First-principles data

formula & symmetry & functional & reflectance (450 nm) [%] & reflectance (550 nm) [%] & reflectance (633 nm) [%] & reflectance (650 nm) [%] \\
\hline
C & P6/mmm & r2SCAN+rVV10 & 22 & 23 & 23 & 24 \\
CuGe2As3 & Imm2 & r²SCAN & 44 & 42 & 40 & 40 \\
TiSe2 & R-3m & r2SCAN+rVV10 & 27 & 28 & 46 & 48 \\
TiCuZn6 & P4/mmm, #123 & r²SCAN & 55 & 61 & 58 & 60 \\
Ba3Ni2P4 & C2/m, #12 & r²SCAN & 31 & 31 & 30 & 31 \\
HfTiPd4Zn2 & P4/mmm & r²SCAN & 40 & 43 & 49 & 50 \\
NbVAs & Pnma, #62 & r²SCAN & 53 & 54 & 58 & 59 \\
Co3PtAl4 & P4/mmm, #123 & r²SCAN & 41 & 43 & 49 & 50 \\